Computed values

| Formula | Symmetry | Case | Functional | Remark | net spin magnetic moment per cell [μ_B] | Largest local magnetic moment (spin contribution) [μ_B] |
|---|---|---|---|---|---|---|
| hexagonal AsCa3P2 | P-62m | neutral point defect N_i, 36-atom cell | LDA | doubtful: the moment doesn't fit the electron count, so bands are partly filled on this k-mesh | 0.719 | 0.231 |